DFT results

* In2AlGaP3As [Amm2]: LDA volume 22.8 Å3/atom
* Ag2Mg [Immm]: EAM (force field) (remark: doubtful: it relaxed to a cell whose proportions differ from the given one's by over 8%) volume 18.6 Å3/atom
* WTaCN [Cm]: PBE volume 10.8 Å3/atom
* InGaAs2 [Amm2]: PBE volume 26.6 Å3/atom
* PbSn5S4Se2 [Amm2]: r2SCAN+rVV10 volume 25.7 Å3/atom
* Sn4SiC4Ge [I-4]: PET-OMat-S+D3(BJ) (machine-learned potential) volume 16.5 Å3/atom
* Pt2RbCs3Cl12 [P-4m2]: MACE-MPA-0 (machine-learned potential) volume 33.3 Å3/atom
* NbAlSr2O6 [P4/mmm]: r²SCAN volume 12.0 Å3/atom